Calculated properties

When polar o-Hf0.5Zr0.5O2 with 6.25% of the cations replaced by Sc and 1.56% of the O sites left vacant as compensation (polar-phase (111) in-plane lattice, ε∥ = -1%, this phase in its lowest-energy epitaxial orientation, single quasirandom Hf15Zr15Sc2O63 supercell) is calculated with DFT (r2SCAN) (remark: not checked against measurements), the shortest axis of the pseudocubic unit cell is 5.040 Å, the intermediate pseudocubic lattice parameter is 5.072 Å and the largest pseudocubic lattice parameter is 5.230 Å.